solid Fe(C7H3N2)(C5H5) (C7H3N2 has SMILES N#CC1=CC=CC1=C=[N-]), molecular crystal, space group P21/m, 2 formula units per primitive cell; rev-vdW-DF2; d_avg(Fe–C) 2.037 Å; shortest non-bonded N...H distance between molecules 2.49 Å; shortest non-bonded C...H distance between molecules 2.83 Å; shortest non-bonded N...C distance between molecules 3.38 Å; shortest non-bonded Fe...N distance between molecules 3.99 Å
Ta(110) (clean surface), surface Ta atom (bonded to 9 Ta, and to O and N of the adsorbate; 0.2 Å above the adsorbate-free surface's top heavy atom) beside reacted NO (split into N (on Ta) and O (on Ta)), adsorption density 0.81 nm⁻²; RPBE ΔSCF on r²SCAN+rVV10 geometries (remark: other products may be lower); Ta 4f7/2 binding energy (referenced to the Fermi level, calibrated to one measured line) 22.35 eV; EB(Ta 4f7/2) − EB(substrate Ta 4f7/2) 0.79 eV
a bilayer of SnSSe (Se-Sn-S from the bottom) on GaSe with its upper layer shifted 7/12 of the cell's long diagonal from AbbA AcB stacking, sites lettered from the bottom, anions in capitals, strained to a common lattice, AbbA BaC is at 1/3; r²SCAN+rVV10 (remark: not checked against measurements); relative stacking energy (AbbA BaC set to zero) 8.62 meV per unit cell; distance from the top atomic plane of the lower layer to the bottom atomic plane of the upper layer 3.310 Å; electrostatic potential of the top vacuum region relative to the bottom one -337.9 mV
cubic Sc₂O₃ (Ia-3, #206), N_O-Mg_Sc associate, lowest formation energy configuration for each q; DD-r²SCAN (remark: the supercell may bias an open shell's anisotropy; not checked against measurements); (dE_f/dε_∥)_min over orientations, (001) biaxial strain, tension positive, q = +2, EF = E_VBM -100 meV/%; (dE_f/dε_∥)_max over orientations, (001) biaxial strain, tension positive, q = +2, EF = E_VBM 3 meV/%; strain derivative of the defect formation energy for uniaxial stress along [110] (tensile strain positive), charge state +2, EF at the VBM, minimum over defect orientations -47 meV/%; maximum strain derivative of the defect formation energy over orientations, uniaxial tension along [110], charge state +2, Fermi level at the VBM 44 meV/%
CH₃OH adsorbed on Ru(0001) already carrying 2.9 CH₂CHCH₂ adsorbates per square nanometre, in-plane cell area 1.02 nm²; r²SCAN+rVV10//rev-vdW-DF2 (remark: the same calculation in rev-vdW-DF2 missed its lab check on clean surfaces; it binds differently on the clean surface); adsorption energy penalty vs. the clean surface (positive = weaker binding) 0.28 eV
α-quartz GeO₂, N_O-N_O associate, charge state +1, C1 symmetry; r2SCAN meta-GGA; d(N–N) at the defect 1.366 Å; total magnetic moment (spin contribution) 1 Bohr magnetons
hafnon (HfSiO₄), point defect B_Si, spin magnetic moments of 1 and 0 μB in charge states 0 and -1, respectively; HSE06 hybrid DFT (remark: the carrier moves to other atoms on the way, and a lower barrier may exist; such barriers missed their lab check, and real ones can be far lower); classical hole capture barrier at charge -1 from the configuration coordinate diagram 0.02 eV; activation barrier for capture of a hole at charge -1, Marcus model 0.00 eV
zincblende ZnS (F-43m, #216), point defect P_S, spin magnetic moments of 0 and 1 μB in charge states +3 and +2, respectively; r2SCAN meta-GGA (remark: it has rearranged away from the named sites; one charge is never the lowest (negative U); one charge would lose its carrier to a band; such energies were too low in their lab check); vertical luminescence energy for conduction-band electron capture, initial defect charge +3 0.95 eV; vertical excitation energy from the VBM to the defect level, initial charge state +3 1.76 eV
reaction Al(acac)(CH3)* → Al(CH3)* + acac* on Al/Cu-terminated η2-CuAl(001) (axes b < c < a), acac: acetylacetonate; r²SCAN+rVV10//rev-vdW-DF2 (remark: this method puts whole depositions too far uphill); ΔE of reaction with adsorbates at infinite separation 1.49 eV
unmodified iridium (111), ordered monolayer of the thiol C12H10S (R-SH → RS* + ½ H2, R = biphenyl-4-yl), 3.93 molecules/nm², 2 per cell; BEEF-vdW on rev-vdW-DF2 geometries (remark: not checked against measurements); bare-surface work function Φ0 5.73 eV
decomposition of N₂O* into N₂* and O* over Rh(111) with MeCp preadsorbed at 1.9 × 10¹⁴ cm⁻², in-plane cell area 1.57 nm²; RPBE//rev-vdW-DF2 (remark: the reactant is unbound in this method, so this means little; the top lies below the separated reactants or products); activation energy (Ea) relative to the adsorbed reactant state -0.05 eV
elementary step Ni(C₂H₅)Cl* + * → Ni(C₂H₄)Cl* + H* on Ni₂Al₃(10-11) with Al termination; optB88-vdW//rev-vdW-DF2 (remark: this method puts whole depositions too far uphill; a bond is so stretched that an adsorbate may be little more than its pieces); ΔE of reaction with adsorbates at infinite separation -0.17 eV
bixbyite Y₂O₃, F_O-Al_Y associate, charge state +1, C1 symmetry; r2SCAN meta-GGA; ⟨d(Al–O)⟩ over 4 O neighbors of the defect Al 1.861 Å; ⟨d(F–Y)⟩ over 3 Y neighbors of the defect F 2.283 Å; total magnetic moment (spin contribution) 0 Bohr magnetons
fluorinated bixbyite In₂O₃(111) at a bridging F coverage of 3.4 nm⁻², surface O atom (bonded to H and 3 In; 0.9 Å below the adsorbate-free surface's top heavy atom) beside reacted hexafluoroacetylacetone (enol) (split into C5HF6O2 (on In) and H (on O)), adsorption density 0.56 nm⁻²; r²SCAN on r²SCAN+rVV10 geometries (remark: other products may be lower); Bader charge on O in the ground state -1.31 e; O Bader charge (core-hole state, incl. hole charge) -0.86 e
the reaction NH3* + I* → NH2* + HI* on Mo(111); RPBE//rev-vdW-DF2 (remark: not checked against measurements); ΔE of reaction with adsorbates at infinite separation 1.91 eV
β-Si₃N₄(0001) surface terminated with 6.0 NH₂ and 6.0 NH per nm², band of the rock of NH2 bonded to Si (mixed with the motion of the slab's own bonds; Si-N stretch of NH2 bonded to Si; the higher in wavenumber of 2 such; 5 modes per cell) at the reacting site before the step N-MoF5* + N2H4 → N-MoF4(NHNH2)* + HF (earlier: MoF6 binds at N-H and loses F as HF; one surface proton had also moved), in-plane cell area of 1.5 nm²; rev-vdW-DF2 (remark: such values missed their lab check in r2SCAN+rVV10); intensity-weighted band centre (harmonic) 850 cm^-1